Simulation summary

Calculations on orthorhombic Ca2Co5C4 in Fmmm, orthorhombic with DFT-r2SCAN yield a reflectance (λ = 450 nm) of 47 %, a reflectance (λ = 550 nm) of 48 %, a reflectance (λ = 633 nm) of 48 % and a reflectance (λ = 650 nm) of 48 %.

Calculations on cubic Ra2MgTeO6 in Fm-3m, cubic with r2SCAN shifted to the HSE06 gap yield a photon energy hν at the 10 per micron onset of direct absorption of 5.46 eV, an α_dir(589 nm) of 0.00 per μm and an ideal solar cell efficiency η (thickness L = 0.5 μm, direct absorption) of 0.2 %.

Calculations on rhombohedral ordered Cd0.8Zn0.2Te in R3m, rhombohedral with r2SCAN+rVV10 yield a G-modulus of 14.8 GPa, an E-modulus of 40.0 GPa, a Poisson coefficient of 0.35, a calculated density of 5.74 g cm⁻³, a bulk modulus B of 43.6 GPa and a universal elastic anisotropy (AU) of 0.93.

Calculations on hexagonal CaAg2Al3 in P6/mmm, hexagonal with DFT-r2SCAN yield a D(EF) of 0.25 per eV per atom.

Calculations on trigonal RbK2TbV2O8 in P-3m1, trigonal with r2SCAN shifted to the HSE06 gap yield a refractive index in the long-wavelength limit of 1.82, an ε_inf of 3.32, an optical constant n at 589 nm of 1.86, a long-wavelength birefringence of 0.066, a 589 nm birefringence of 0.070 and a V-number of 30.

With DFT-r2SCAN, we obtain for orthorhombic Ba5Rh2Au2 in Cmce, orthorhombic a D(EF) of 0.70 per eV per atom.

With DFT-r2SCAN, we obtain for orthorhombic NaClF5 in Cmcm, orthorhombic an unscreened Drude plasma energy of 2.78 eV, a minimum unscreened plasma energy over polarizations of 0.03 eV, a lowest bulk plasmon energy of 3.05 eV, a threshold photon energy ħω_ib for interband absorption of 3.42 eV, a transparency bandwidth above the plasmon resonance of 0.36 eV and an αs (opaque sample) of 67 %.

Calculations on cubic LiScNiGe in F-43m, cubic with r2SCAN+SOC yield a spin-orbit-induced spin splitting in the valence band of 5 meV and a SOC-induced conduction-band spin splitting of 0.00 meV.

With DFT-r2SCAN, we obtain for orthorhombic Ba2MgAu2 in Ibam, orthorhombic a reflectance (λ = 450 nm) of 52 %, a reflectance (λ = 550 nm) of 64 %, a reflectance (λ = 633 nm) of 63 % and a reflectance (λ = 650 nm) of 61 %.

In experiments on BaO (phase not stated), the electron mass is 0.59 m_e (600 K, Hall mobility). With r2SCAN+rVV10, we obtain for BaO in P63/mmc an effective mass of electrons in the (001) plane of 0.37 m_0 and an electron effective mass me* along the c direction of 0.58 m_0.

Calculations on monoclinic Ba3AuIn2 in C2/c, monoclinic with DFT-r2SCAN yield a worst-axis resistivity scaling figure of merit ρ0 × λ of 81.2 ×10⁻¹⁶ Ω m².

With r2SCAN+rVV10, we obtain for C9H11AlO2S in P-1 a nearest-neighbour bond length d(H–C) of 1.08 Å, a nearest-neighbour bond length d(C–O) of 1.26 Å, a first-neighbor distance r(C–C) of 1.39 Å, a nearest-neighbour bond length d(C–S) of 1.76 Å and a nearest-neighbour bond length d(Al–O) of 1.83 Å.

Calculations on monoclinic C17H17NO3 in P2_1/m, monoclinic with r2SCAN+rVV10 yield a mh* along b of 2.1 m_0 and a hole effective mass along [101] of 2.4 m_0.

With r2SCAN+rVV10, we obtain for rhombohedral CrZr3Se8 in R-3m, rhombohedral a Cr 3d electron count per atom (filled states) of 4.7, a centroid of the occupied Cr 3d PDOS (EF = 0) of -1.84 eV, a Zr 4d electron count per atom (filled states) of 2.7, a Se 4p electron count per atom (filled states) of 4.5 and a centroid of the occupied Se 4p PDOS (EF = 0) of -2.23 eV.

With r2SCAN+rVV10 shifted to the HSE06 gap, we obtain for monoclinic Tl2PmTbSe4 in P2/m, monoclinic (remark: 4f levels left out) a calculated absorption edge offset above Eg of 1.11 eV, a photon energy hν at the 10 per micron onset of direct absorption of 3.48 eV, an α_dir(589 nm) of 0.016 per μm and an ideal solar cell efficiency η (thickness L = 0.5 μm, direct absorption) of 5.0 %.

Calculations on monoclinic Rb8ThMo6O24 in C2/c, monoclinic with DFT-r2SCAN yield a nearest-neighbour bond length d(Mo–O) of 1.74 Å, a nearest-neighbour bond length d(Th–O) of 2.32 Å and a nearest-neighbour bond length d(Rb–O) of 2.75 Å.

Calculations on trigonal ZnIrAsO6 in P-31c, trigonal with DFT-r2SCAN yield a D(EF) of 0.091 per eV per atom.

With DFT-HSE06, we obtain for cubic Fr4RbHg3F12 in Im-3m, cubic a magnitude of the largest Hg magnetic moment within atomic spheres of 0.12 μ_B.

With GW (G₀W₀@r2SCAN), we obtain for orthorhombic BaLa2Ti3O10 in Cmcm, orthorhombic a QP renormalization factor Z_VBM of 0.75 and a quasi-particle pole strength at the conduction band bottom of 0.76.

With DFT-r2SCAN, we obtain for tetragonal LaMgPdSi2 in I-4m2, tetragonal an electric field gradient Vzz at Si of -2.28 ×10²¹ V/m² and an EFG asymmetry parameter η at the Si site of 0.73.

Calculations on monoclinic AlV3O6 in C2, monoclinic with r2SCAN+U yield a C11 of 258 GPa, a C12 of 110 GPa, a C13 of 99.4 GPa, a C22 of 246 GPa, a C23 of 105 GPa and a C33 of 260 GPa.

Calculations on orthorhombic SrCu2In4 in Pnma, orthorhombic with DFT-r2SCAN yield a plasma frequency of 4.47 eV, a root-mean-square Fermi velocity of 7.40 ×10⁵ m/s, a resistivity–mean free path product (ρλ) of 19.3 ×10⁻¹⁶ Ω m², a min. plasma freq. of 3.49 eV, a ħω_p (max) of 5.48 eV and a ρ0λ along the best axis of 13.1 ×10⁻¹⁶ Ω m².

Calculations on monoclinic AgTa(PO4)2 in C2/m, monoclinic with GW (G₀W₀@r2SCAN) yield a calculated Eg (direct) of 5.25 eV, a QP renormalization factor Z_VBM of 0.79, a quasi-particle pole strength at the conduction band bottom of 0.81, a calculated SOC-corrected band gap of 5.11 eV and a calculated min. direct gap (incl. SOC) of 5.12 eV.

Calculations on trigonal Eu8(CN)(CN2)3I9 in P3m1, trigonal with r2SCAN+rVV10 yield a nearest-neighbour bond length d(C–N) of 1.18 Å, a nearest-neighbour bond length d(Eu–N) of 2.52 Å and a nearest-neighbour bond length d(Eu–I) of 3.30 Å.